Simulation summary

Calculations on a film of Hf$_2$Cu on CdS (0001) with r²SCAN yield an interfacial energy γ of -0.78 J/m². With r2SCAN+rVV10, we obtain for Fm-3m Pd(111) on R-3m BaSiF6(11-20) (remark: this method failed a lab check: work of separation) a work of separation of 0.49 J/m². Calculations on Fm$\bar{3}$m SnF$_3$ (100) grown on Fm$\bar{3}$m PbSe (100) with r2SCAN+rVV10 yield a work of separation of 0.25 J/m², a shortest interatomic distance across the interface of 2.66 Å and an interface dipole barrier of 0.13 eV. Calculations on Pm$\bar{3}$m CoAl (100) grown on Pa$\bar{3}$ CoS$_2$ (100) with r2SCAN+rVV10 yield a shortest interatomic distance across the interface of 2.11 Å and a V$_{CPD}$ of -0.34 eV. With HSE06+SOC, we obtain for the junction between GaAs and Hg$_{0.375}$Zn$_{0.625}$S$_{0.6875}$Se$_{0.25}$Te$_{0.0625}$ on Ge(110) a valence band offset of the first layer with respect to the second layer of 0.691 eV, a theoretical energy gap of the first layer of 1.306 eV and a theoretical energy gap of the second layer of 1.497 eV. With r2SCAN with HSE06 band edges, we obtain for a crystalline Mo$_3$Hf/amorphous HfO$_2$ gate stack (remark: a learned potential made the glass; doubtful) a Schottky barrier Φ$_p$ of 4.029 eV. With r2SCAN+rVV10, we obtain for P6$_3$mc AlN (10$\bar{1}$0) grown on Fm$\bar{3}$m NbN (100) (remark: this method missed its lab check) a film ε$_∞$,zz (z along the surface normal) of 4.20. Calculations on Fm-3m CaF2(110) on Pmc21 InGaN2(100) [wurtzite (11-20)] with r2SCAN+rVV10 yield a work of separation of 0.86 J/m², a shortest interatomic distance across the interface of 1.93 Å and an interface dipole barrier of -2.51 eV. With r2SCAN+rVV10, we obtain for Pnma YScO$_3$ (100) grown on Fm$\bar{3}$m Ir (100) (remark: this method missed its lab check) an out-of-plane static permittivity of the film's bulk crystal of 20.6 and an electronic contribution to the film material's bulk dielectric constant along the normal of 4.44. With r2SCAN+rVV10, we obtain for Pmc2$_1$ AlGaN$_2$ (100) [wurtzite (11-20)] grown on P$\bar{3}$m1 SrMg$_2$As$_2$ (0001) a work of separation of 1.59 J/m², a shortest interatomic distance across the interface of 2.01 Å and an interface dipole barrier of 1.13 eV. Calculations on Fm$\bar{3}$m VH$_2$ (111) grown on P3$_1$21 AlPO$_4$ (0001) with r2SCAN+rVV10 yield a shortest interatomic distance across the interface of 1.96 Å and an interface dipole barrier of -1.27 eV. With HSE06+SOC, we obtain for the junction between In$_x$Al$_{1-x}$As (x = 0.6875) and InAs$_{1-x}$P$_x$ (x = 0.75) on InP(001) a conduction band offset of the second layer with respect to the first layer of -0.084 eV, a valence band offset of the first layer with respect to the second layer of 0.175 eV, a theoretical energy gap of the first layer of 1.003 eV and a theoretical energy gap of the second layer of 1.094 eV.